Computed values

the (11-25)[1-100] symmetric tilt grain boundary in hcp Re by r²SCAN → radius of the largest interstitial hole, to the nearest nucleus 2.14 Å